Calculated properties

We ran r²SCAN+U on As₁₆AuCo₇O₄₈ (#12) and found that its bulk elastic modulus is 165 GPa.

We ran r2SCAN meta-GGA on Ta₁₂Nb₃Hg₃N₇ (tantalum niobium mercury nitride) (#162) and found that its bulk elastic modulus is 225 GPa.

We ran r2SCAN meta-GGA on Sr4Ru2O9 (P321) and found that its bulk elastic modulus is 95 GPa.

When Pt3CuAg2 (R-3m) is calculated with r2SCAN meta-GGA, the bulk elastic modulus is 190 GPa.

We ran r2SCAN meta-GGA on B₂O₆ScY (#148) and found that its bulk elastic modulus is 161 GPa.

When PrPtSi (praseodymium platinum silicide) (#109) is calculated with r2SCAN meta-GGA, the bulk elastic modulus is 121 GPa.

We ran r2SCAN meta-GGA on Al₂BaHfOs₃PtZr (#59) and found that its bulk elastic modulus is 63 GPa.

When CN₃Ti₅ (#160) is calculated with r2SCAN meta-GGA, the bulk elastic modulus is 231 GPa.

When B₂NaO₆Ta (#148) is calculated with r²SCAN+rVV10, the bulk elastic modulus is 74 GPa.

We ran r2SCAN meta-GGA on BaO₉Si₄ (#40) and found that its bulk elastic modulus is 48 GPa.

We ran r2SCAN meta-GGA on ScTaO₄ (scandium tantalum oxide) (#65) and found that its bulk elastic modulus is 208 GPa.

When MgCd3Te4 (I-42m) is calculated with r²SCAN+rVV10, the bulk elastic modulus is 42 GPa.

We ran r2SCAN meta-GGA on CdP₄Si₂Zn (#82) and found that its bulk elastic modulus is 88 GPa.

When Al₇Cr₇HfO₄₈Sb₈Tl (#5) is calculated with r²SCAN+U, the bulk elastic modulus is 226 GPa.

When Sr₃Th₂Sn₂As₆ (strontium thorium tin arsenide) (#166) is calculated with r²SCAN+rVV10, the bulk elastic modulus is 57 GPa.

We ran r²SCAN+U+rVV10 on Mn₃O₈Te₂ (#12) and found that its bulk elastic modulus is 48 GPa.

We ran r2SCAN meta-GGA on AsO₃₁Zr₁₆ (#1) and found that its bulk elastic modulus is 167 GPa.

We ran DFT (PBEsol) on LaYSeS (R3m) and found that its bulk elastic modulus is 85 GPa.

We ran r²SCAN+rVV10 on Ag₈BiCs₂₀Li₂Ta₉Te₄₀ (#22) and found that its bulk elastic modulus is 15 GPa.

When HfN₈Si₅ (#12) is calculated with r2SCAN meta-GGA, the bulk elastic modulus is 235 GPa.

We ran r²SCAN+rVV10 on AgIn₅Se₈ (silver indium selenide) (#216) and found that its bulk elastic modulus is 63 GPa.

When Ba₂ZrO₃ (barium zirconium oxide) (#71) is calculated with r2SCAN meta-GGA, the bulk elastic modulus is 83 GPa.

We ran r2SCAN meta-GGA on Fe₇Al intermetallic (#139) and found that its bulk elastic modulus is 170 GPa.

We ran r2SCAN meta-GGA on Zr3AlO (Cmcm) and found that its bulk elastic modulus is 147 GPa.

When CsIO₃ (#160) is calculated with r2SCAN meta-GGA, the bulk elastic modulus is 23 GPa.

We ran r2SCAN meta-GGA on YBi₃Mg₁₀O₁₆ (yttrium bismuth magnesium oxide) (#1) and found that its bulk elastic modulus is 100 GPa.

We ran DFT (PBEsol) on C₂CeN₂Zr₃ (#11) and found that its bulk elastic modulus is 217 GPa.

When ordered HfTe₀.₅S₁.₅ (#12) is calculated with r²SCAN+rVV10, the bulk elastic modulus is 29 GPa.

When MnRuGa₂ intermetallic (#139) is calculated with r2SCAN meta-GGA, the bulk elastic modulus is 156 GPa.

We ran r2SCAN meta-GGA on Sc₃Co intermetallic (#62) and found that its bulk elastic modulus is 74 GPa.

We ran r2SCAN meta-GGA on Nb₂Fe₃Al₃ intermetallic (#166) and found that its bulk elastic modulus is 139 GPa.

When Cu₁₁Au₇Si₂ (copper gold silicide) (#12) is calculated with r2SCAN meta-GGA, the bulk elastic modulus is 158 GPa.